Task: estimate the DD-PBE0 on HSE06 geometries result for Mn on Ti's site in rutile TiO2 (P42/mnm) (charge -1, spin 2, about D2h symmetry).
Answer: summed spin population Σρ(Mn) 3.65 electrons, summed spin population Σρ(O) 0.12 electrons and summed spin population Σρ(Ti) 0.22 electrons